DFT results

crystal, symmetry, theory, remark, energy relative to the composition-weighted average of BaZnCdGa2 and BaLiCdGa2 in their Imm2 forms [meV per atom]
monoclinic Ba3 Cd3 Ga6 Li1 Zn2, C2, r²SCAN+D4, doubtful: it includes the strain energy of another functional's geometry, 0.175